We ran the Wannier-Mott model (on r2SCAN's masses and permittivity) on BaCaGe (Pnma) (remark: by the Wannier-Mott model) and found that its calculated binding energy of the exciton associated with the optical gap is 0.02 eV.